First-principles data

Calculations on adsorbed Mo(CO)6 on bare Mo(110) (molecular adsorption, coverage 0.89 nm⁻²) with r2SCAN+rVV10 (remark: partly dissociated, with a bond stretched by over 18%) yield a shortest bond from adsorbate Mo to surface Mo of 2.69 Å, a shortest bond from adsorbate C to surface Mo of 2.02 Å, a shortest bond from adsorbate O to surface Mo of 2.12 Å, a largest change in Mo-C bond length on adsorption of 0.456 Å and a largest change in C-O bond length on adsorption of 0.216 Å.

With rev-vdW-DF2, we obtain for MoN(PF3) adsorbed on Mo/N-terminated β-Mo2N(001) a shortest bond from adsorbate Mo to surface Mo of 2.42 Å, a shortest bond from adsorbate Mo to surface N of 2.56 Å, a shortest bond from adsorbate F to surface Mo of 2.48 Å, a shortest bond from adsorbate N to surface Mo of 2.09 Å, a Mo-P bond length within the adsorbate of 2.40 Å and a longest F-P bond length within the adsorbate of 1.65 Å.